Calculated properties

r2SCAN+rVV10 predicts that triclinic C30H28O4S4 in P-1 has a minimum hydrogen–oxygen bond distance d_min of 0.98 Å, a minimum carbon–hydrogen bond distance d_min of 1.08 Å, a minimum carbon–oxygen bond distance d_min of 1.34 Å, a minimum C–C interatomic distance of 1.38 Å and a minimum carbon–sulfur bond distance d_min of 1.76 Å.
r2SCAN meta-GGA gives Al3W4Y2C3 i-MAX phase a minimum tungsten–carbon bond distance d_min of 2.08 Å, a minimum yttrium–carbon bond distance d_min of 2.48 Å and a minimum Al–Al interatomic distance of 2.75 Å.
r2SCAN+U gives orthorhombic CrInF5 in Immm a minimum chromium–fluorine bond distance d_min of 1.93 Å and a minimum indium–fluorine bond distance d_min of 2.01 Å.
r2SCAN meta-GGA predicts that tetragonal PaTh4O10 in I4/m has a minimum protactinium–oxygen bond distance d_min of 2.40 Å and a minimum thorium–oxygen bond distance d_min of 2.42 Å.
r2SCAN meta-GGA gives Fe2Pd8In in C2/m a minimum iron–palladium bond distance d_min of 2.60 Å and a minimum palladium–indium bond distance d_min of 2.71 Å.
r2SCAN+U predicts that monoclinic Co2MnP2O8 in P21/c has a minimum phosphorus–oxygen bond distance d_min of 1.53 Å, a minimum cobalt–oxygen bond distance d_min of 1.98 Å and a minimum manganese–oxygen bond distance d_min of 2.11 Å.
r2SCAN meta-GGA predicts that K4CoIr3S8 in R-3m has a minimum cobalt–sulfur bond distance d_min of 2.35 Å, a minimum iridium–sulfur bond distance d_min of 2.40 Å and a minimum potassium–sulfur bond distance d_min of 3.08 Å.
r2SCAN meta-GGA predicts that monoclinic PtPd3Ge4 in Pm has a minimum palladium–germanium bond distance d_min of 2.48 Å and a minimum platinum–germanium bond distance d_min of 2.49 Å.
r2SCAN meta-GGA predicts that hexagonal InSc4SiN2 in P-6m2 has a minimum scandium–nitrogen bond distance d_min of 2.21 Å, a minimum scandium–silicon bond distance d_min of 2.82 Å and a minimum scandium–indium bond distance d_min of 3.14 Å.
r2SCAN meta-GGA predicts that tetragonal In4Rh5V in P4/mmm has a minimum vanadium–rhodium bond distance d_min of 2.61 Å and a minimum rhodium–indium bond distance d_min of 2.77 Å.
r2SCAN meta-GGA predicts that orthorhombic ordered Ba0.75Sr0.25Sn3 in Pmm2 has a minimum Sn–Sn interatomic distance of 3.00 Å, a minimum strontium–tin bond distance d_min of 3.60 Å and a minimum barium–tin bond distance d_min of 3.62 Å.
r2SCAN meta-GGA predicts that hexagonal CuNd3GeS7 in P63 has a minimum germanium–sulfur bond distance d_min of 2.18 Å, a minimum copper–sulfur bond distance d_min of 2.25 Å and a minimum neodymium–sulfur bond distance d_min of 2.84 Å.